PBE0-D3(BJ)//ωB97X-D3(BJ) predicts that gaseous Ru((CH3)3CNH)F4 has an energy of the quartet relative to the doublet of 25.7 kJ/mol.